Calculated properties

Formula	Space group	Theory	Result
half-Heusler HfCoSb	-	DFT-HSE06	theoretical min. direct gap 2.49 eV
orthorhombic TaO2I	Imm2	r²SCAN+rVV10	lowest optical phonon frequency -23 1/cm; maximum zone-center phonon frequency with LO-TO splitting 792 1/cm
AgRhF4	P2/m	DFT-r2SCAN	theoretical band gap Eg 1.20 eV
tetragonal PbHgSiS4	I-4	DFT-HSE06	theoretical min. direct gap 2.57 eV; density 5.60 g/cc; energy relative to the most stable decomposition products 47 meV atom⁻¹
tetragonal NbFeCo2 intermetallic	P4/mmm	DFT-PBE	density 9.06 g/cc; energy relative to the most stable decomposition products 50 meV atom⁻¹; atomisation energy per atom 5.60 eV/atom; electronic density of states at the Fermi level N(EF) 1.10 per eV per atom
tetragonal Zr4RuCu intermetallic	I422	DFT-PBEsol	average volume per atom 18.7 Å3/atom
tetragonal Cs2KSbS4	I-42m	r²SCAN+rVV10	total magnetic moment per atom 0.00 μ_B/atom
trigonal GeTe3I2	P-3m1	optB86b-vdW	total magnetic moment per atom 0.00 μ_B/atom